DFT results

Calculations on CuIrO4 (010) in Cmmm with r²SCAN yield an energy of hydrogen adsorption with the regularized-restored SCAN (r²SCAN) functional of -1.88 eV, an energy of sulfur adsorption with the regularized-restored SCAN (r²SCAN) functional of 0.20 eV and a difference in adsorption energies (H minus S) at the r²SCAN level of -2.08 eV.

With r²SCAN, we obtain for Mn2C (101) in Pnnm an energy of hydrogen adsorption with the regularized-restored SCAN (r²SCAN) functional of -0.37 eV, an energy of nitrogen adsorption with the regularized-restored SCAN (r²SCAN) functional of -0.46 eV and a difference in adsorption energies (H minus N) at the r²SCAN level of 0.092 eV.

Calculations on Ta4FeGe (100) in P4/mcc with r²SCAN yield an energy of hydrogen adsorption with the regularized-restored SCAN (r²SCAN) functional of -0.95 eV, an energy of oxygen adsorption with the regularized-restored SCAN (r²SCAN) functional of -2.64 eV and a difference in adsorption energies (H minus O) at the r²SCAN level of 1.69 eV.

With r²SCAN, we obtain for DyPd4P3 (102) in P4/mmm an energy of hydrogen adsorption with the regularized-restored SCAN (r²SCAN) functional of -0.04 eV, a CH3 adsorption energy (r2SCAN) of 0.56 eV and an E_ads(H) − E_ads(CH3) (r²SCAN) of -0.60 eV.

Calculations on CuTi2S4 (01-12) in R-3m with r²SCAN yield an energy of hydrogen adsorption with the regularized-restored SCAN (r²SCAN) functional of 0.33 eV, an energy of chlorine adsorption with the regularized-restored SCAN (r²SCAN) functional of -1.12 eV and a difference in adsorption energies (H minus Cl) at the r²SCAN level of 1.45 eV.

Calculations on the (203) surface of Pt2Cu in Pnma (slab: large) with r²SCAN yield an energy of hydrogen adsorption with the regularized-restored SCAN (r²SCAN) functional of -0.81 eV, an OOH adsorption energy (r2SCAN) of 2.86 eV and an E_ads(H) − E_ads(OOH) (r²SCAN) of -3.67 eV.

Calculations on HfRh3B in Pm-3m with r²SCAN (remark: −1.19 eV on another face) yield an energy of hydrogen adsorption with the regularized-restored SCAN (r²SCAN) functional of -0.512 eV.

Calculations on Ta2S3 (10-1) in P21/m with r²SCAN yield an energy of hydrogen adsorption with the regularized-restored SCAN (r²SCAN) functional of 0.23 eV.